fluorite-type VH<sub>2</sub>, -1.5% biaxial strain in (001), no Poisson relaxation; GGA-PBE; product of resistivity and electron mean free path in the ab plane: 7.234 10⁻¹⁶ Ω m²; c-axis resistivity–mean free path product: 6.774 10⁻¹⁶ Ω m²; elastic strain energy: 4.028 meV atom⁻¹; average of the two in-plane principal stresses (tension taken as positive): -6.627 GPa
epsilon-ZrH2 (I4/mmm), at 8 GPa; GGA-PBEsol; product of resistivity and electron mean free path in the ab plane: 19.69 10⁻¹⁶ Ω m²; c-axis resistivity–mean free path product: 18.11 10⁻¹⁶ Ω m²
IrAgNiAl3 (P4mm); GGA-PBEsol; product of resistivity and electron mean free path in the ab plane: 15.93 10⁻¹⁶ Ω m²; c-axis resistivity–mean free path product: 12.70 10⁻¹⁶ Ω m²; polycrystalline Poisson's ratio ν (Hill average): 0.310; polycrystalline longitudinal elastic wave velocity v<sub>l</sub>: 5.303 km s⁻¹; speed of sound (shear waves, polycrystal): 2.782 km s⁻¹; θ<sub>D</sub> from the mean sound velocity: 387.2 K
NaCl-type ScS, ε = +2.4% along [001], all other strain components zero; r²SCAN; product of resistivity and electron mean free path in the ab plane: 8.590 10⁻¹⁶ Ω m²; c-axis resistivity–mean free path product: 9.118 10⁻¹⁶ Ω m²; elastic strain energy: 7.164 meV atom⁻¹; longitudinal stress in uniaxial tension (+) or compression (−): 5.184 GPa
4H-Ag (P63/mmc), at 7.5 GPa; GGA-PBEsol; product of resistivity and electron mean free path in the ab plane: 8.184 10⁻¹⁶ Ω m²; c-axis resistivity–mean free path product: 8.481 10⁻¹⁶ Ω m²
AlB2-type NbB<sub>2</sub> (P6/mmm, hexagonal); GGA-PBE; product of resistivity and electron mean free path in the ab plane: 6.201 10⁻¹⁶ Ω m²; c-axis resistivity–mean free path product: 6.028 10⁻¹⁶ Ω m²
rocksalt LaSe (Fm-3m, cubic), +1% biaxial strain parallel to (001); r²SCAN; product of resistivity and electron mean free path in the ab plane: 12.26 10⁻¹⁶ Ω m²; c-axis resistivity–mean free path product: 11.48 10⁻¹⁶ Ω m²
NiAl<sub>2</sub> (P-3m1, trigonal); r²SCAN; product of resistivity and electron mean free path in the ab plane: 10.33 10⁻¹⁶ Ω m²; c-axis resistivity–mean free path product: 8.886 10⁻¹⁶ Ω m²
AlB2-type TaB2 (P6/mmm); DFT-LDA; product of resistivity and electron mean free path in the ab plane: 5.796 10⁻¹⁶ Ω m²; c-axis resistivity–mean free path product: 5.644 10⁻¹⁶ Ω m²
AlB2-type ScB<sub>2</sub>; GGA-PBEsol; product of resistivity and electron mean free path in the ab plane: 9.102 10⁻¹⁶ Ω m²; c-axis resistivity–mean free path product: 11.04 10⁻¹⁶ Ω m²
delta′-NbN (P63/mmc); r²SCAN; product of resistivity and electron mean free path in the ab plane: 28.88 10⁻¹⁶ Ω m²; c-axis resistivity–mean free path product: 19.95 10⁻¹⁶ Ω m²
ZrTiN<sub>2</sub> (P-6m2, hexagonal); r²SCAN; product of resistivity and electron mean free path in the ab plane: 24.40 10⁻¹⁶ Ω m²; c-axis resistivity–mean free path product: 8.148 10⁻¹⁶ Ω m²
cubic TaC, under uniaxial strain of +1.2% in the [001] direction; GGA-PBEsol; product of resistivity and electron mean free path in the ab plane: 7.004 10⁻¹⁶ Ω m²; c-axis resistivity–mean free path product: 7.043 10⁻¹⁶ Ω m²; elastic strain energy: 2.881 meV atom⁻¹; longitudinal stress in uniaxial tension (+) or compression (−): 7.510 GPa
ScAu2 (I4/mmm); r²SCAN; product of resistivity and electron mean free path in the ab plane: 16.12 10⁻¹⁶ Ω m²; c-axis resistivity–mean free path product: 17.22 10⁻¹⁶ Ω m²
fluorite-type AuAl<sub>2</sub>, +2% biaxial strain in (001), no Poisson relaxation; r²SCAN; product of resistivity and electron mean free path in the ab plane: 10.22 10⁻¹⁶ Ω m²; c-axis resistivity–mean free path product: 10.85 10⁻¹⁶ Ω m²; elastic strain energy: 10.95 meV atom⁻¹; average of the two in-plane principal stresses (tension taken as positive): 4.607 GPa
1T-PdTe<sub>2</sub>, P = 2 GPa; GGA-PBEsol; product of resistivity and electron mean free path in the ab plane: 11.92 10⁻¹⁶ Ω m²; c-axis resistivity–mean free path product: 12.61 10⁻¹⁶ Ω m²